hexagonal Ni$_3$Ga$_2$Al (P$\bar{6}$m2, no. 187) by DFT (r2SCAN) -> volume 13.8 Å³/atom
C15 CsBi$_2$ by r²SCAN+rVV10 -> volume 37.8 Å³/atom